Computed values

Within DFT (r2SCAN), TmPtIn (P-62m) is found to have a shear modulus of 39 GPa and a Young's modulus of 105 GPa. defect chalcopyrite cadmium gallium selenide was studied in r²SCAN+rVV10, where its shear modulus equals 21 GPa and its Young's modulus equals 55 GPa. Within DFT (r2SCAN), Hf2Co2Zn (P4/mbm) is found to have a shear modulus of 59 GPa and a Young's modulus of 155 GPa. MnB12S11O54 (P1) was studied in r²SCAN+rVV10, where its shear modulus equals 40 GPa and its Young's modulus equals 90 GPa.